1. a-SiO2 (4.1 OH/nm²), (1,3-cyclohexadiene)(methylcyclopentadienyl)iridium adsorbed on a full inhibitor layer of (dimethylamino)trimethylsilane (bound by SiMe3(NMe2) + H* → SiC3H9* + C2H7N; 2.8 per nm²), less one molecule per cell,, 1.45 nm² supercell, gas pressure 10 Pa: transition-state theory on r2SCAN+rVV10 (remark: not checked against measurements; one patch of a glass that a learned potential made; the slab has a lower form; with estimated vibrations) log10 of the equilibrium fractional coverage by the intact molecule at 250 °C, ignoring reactions -8.4
2. bare Ru(0001), bis(ethylcyclopentadienyl)ruthenium adsorbed on a full inhibitor layer of octylphosphonic acid (bound by OctPO3H2 → PC8H18O3* + ½ H2; 5.7 per nm²), less one molecule per cell,, 1.57 nm² cell, gas at 10 Pa: transition-state theory on r2SCAN+rVV10 (remark: not checked against measurements; the reference layer relaxed to a lower form; with estimated vibrations) log10 of the equilibrium fractional coverage by the intact molecule at 250 °C, ignoring reactions -9.2